First-principles data

PBEsol predicts that Hg3Zn2S5 [R3m, No. 160] has an energy of formation of -0.42 eV/atom. AM05 gives MgCdS2 [I41/amd, No. 141] an energy of formation of -0.90 eV/atom. PBEsol gives ZrPt2In [Fm-3m, No. 225] an energy of formation of -0.82 eV/atom. r²SCAN+SOC predicts that In2GaBP4 [Pmm2, No. 25] has an energy of formation of -0.22 eV/atom. optB88-vdW predicts that Cs2ThCl5I [I4mm, No. 107] (remark: doubtful: it includes the strain energy of another functional's geometry) has an energy of formation of -2.33 eV/atom. PBEsol predicts that orthorhombic-I zirconia has an energy of formation of -3.51 eV/atom. Measurements on ZrO2 (monoclinic, P21/c) find a formation enthalpy of -263.1 kcal/mol (298 K). PET-MAD-S 1.6 (machine-learned potential) gives KNaSe6At2 [R3, No. 146] an energy of formation of -0.34 eV/atom. BEEF-vdW predicts that BaZnGa2Mg [I-4m2, No. 119] has an energy of formation of -0.35 eV/atom. HSE06 predicts that YOs [P63/mmc, No. 194] has an energy of formation of -0.22 eV/atom. PET-OMAD-S (machine-learned potential) gives Ga6AsP2Sb3 [C2/m, No. 12] an energy of formation of -0.03 eV/atom. HSE06 predicts that Co2RhAl3 [Cmmm, No. 65] has an energy of formation of -0.73 eV/atom. r2SCAN gives Lu3Ni2O6 [I4/mmm, No. 139] an energy of formation of -2.76 eV/atom. PBEsol gives BaCdSn2Te4 [P2/m, No. 10] an energy of formation of -0.57 eV/atom. PBEsol predicts that HfTaNbSi6 [P2, No. 3] has an energy of formation of -0.62 eV/atom. RPA@r²SCAN gives AgCuIn [I4mm, No. 107] (remark: doubtful: it includes the strain energy of another functional's geometry) an energy of formation of 0.00 eV/atom. PBEsol predicts that La2Y2BiSb [Imma, No. 74] has an energy of formation of -0.82 eV/atom.